Computed values

| formula | symmetry | system | method | result | observed |
|---|---|---|---|---|---|
| NaAc3GeS3 | Pm-3m | - | r2SCAN | net magnetic moment μ 0.0 μB per atom | - |
| scandium borate | C2/c | - | r2SCAN | calculated VBM–CBM gap 5.0 eV | - |
| Ni6RuPt5 | Pmmm | - | r2SCAN | rigidity modulus 95 GPa; elastic modulus (E) 250 GPa | - |
| LiMgGeO2(BO3) | Pbam | - | r2SCAN+rVV10 | E_form -2.5 eV per atom | - |
| magnesium aluminate | R-3m | - | r2SCAN | crystallographic density Dx 3.26 g/cm^3; energy above the lowest-energy combination of other phases 169 meV atom⁻¹; cohesive energy (E_coh) 5.98 eV per atom | MgAl2O4 (Fd-3m): cohesive energy = 6.101 eV per atom; MgAl2O4 (spinel, Fd-3m): density = 3.58 g/cm³ |
| SbO(AsO4) | P212121 | - | r2SCAN+rVV10 | compression modulus 66 GPa | - |
| diopside (calcium magnesium metasilicate) | - | (110) surface | r2SCAN | surface energy γ 1.1 J m⁻² | - |
| GaTi15O32 | Cm | - | r2SCAN+U | atomic volume 11 Å^3/atom | - |
| CsLaRh4Si4 | P4/mmm | - | r2SCAN | rigidity modulus 40 GPa; elastic modulus (E) 100 GPa | - |
| PtMoO4 | I-4 | - | r2SCAN+U | atomic volume 16 Å^3/atom | - |
| LuReC2 (10-10) | P63/mmc | - | r2SCAN | work function 4.0 eV | - |
| NiPtSi3 | P-3m1 | - | r2SCAN | net magnetic moment μ 0.0 μB per atom | - |
| yttrium niobate | P2/c | - | r2SCAN | crystallographic density Dx 5.57 g/cm^3; energy above the lowest-energy combination of other phases -109 meV atom⁻¹; cohesive energy (E_coh) 7.11 eV per atom | YNbO4 (C2/c): density = 5.52 g/cm³ |
| KSc9Zr4O2 | P-6m2 | - | r2SCAN | crystallographic density Dx 3.97 g/cm^3; energy above the lowest-energy combination of other phases 167 meV atom⁻¹; cohesive energy (E_coh) 4.74 eV per atom; total DOS at the Fermi energy 0.74 per eV per atom | - |
| Tl2Ti2O5 | C2/m | - | r2SCAN+U+rVV10 | atomic volume 16 Å^3/atom | - |
| TiNiAl | Imma | - | r2SCAN | mean formation energy of a set of vacancies 2.27 eV | - |